Q: What does r²SCAN+rVV10 give for trigonal S1 Se2 Te1 Ti2 [P3m1] (at 2 gigapascals)?
A: The calculated band gap is 0.00 eV.

Task: estimate the DFT-PBEsol result for WMoO4 [Cmmm].
Answer: density 8.711 g/cm³, mean distance to the nearest neighbour 1.963 Å, lattice constant a 6.968 Å, lattice constant b 6.992 Å, lattice constant c 2.690 Å and mean distance from the Mo site to its 6 nearest neighbours 2.019 Å